Simulation summary

LaTiO2S [P4/mmm], at 4 GPa
functional: PBE
DOS near EF (about ±0.2 eV): 0.380 states/eV per atom

rhombohedral Ge9Si [R3m], +1.5% shear strain between [1-100] and [0001]
functional: LDA
strain-induced change in total energy: 0.708 meV per atom
shear stress τ: 0.682 GPa

Mg7PbSe6Te2 [Amm2], +1.2% uniaxial strain along [001]
functional: PBEsol
hole eff. mass (directional harmonic avg.): 2.048 m_e
strain-induced change in total energy: 0.250 meV per atom
longitudinal stress in uniaxial tension (+) or compression (−): 0.235 GPa

MoWSe4, two-dimensional crystal
functional: r2SCAN
ionization potential: 5.40 eV

Cu2GaBS4 [I-4]
functional: MACE-MPA-0+D3(BJ) (machine-learned potential)
bulk elastic modulus: 99 GPa

trigonal Sn3HfS3Se5 [P3m1]
functional: LDA
remark: doubtful: it includes the strain energy of another functional's geometry
formation energy from the elements: -0.65 eV atom⁻¹

tetragonal Na2ClF [P4/mmm]
functional: LDA
bulk elastic modulus: 39 GPa

hexagonal CoRu2Ir [P-6m2]
functional: LAK
remark: doubtful
net magnetic moment μ: 0.47 μB per atom